When Cu4Mo5O17 [P-1, no. 2] is calculated with HSE, the computed least direct gap is 1.70 eV and the computed band gap with spin-orbit coupling is 1.65 eV.
When Sr2Se3 [C2/c, no. 15] is calculated with HSE, the computed least direct gap is 2.59 eV and the computed band gap with spin-orbit coupling is 2.47 eV.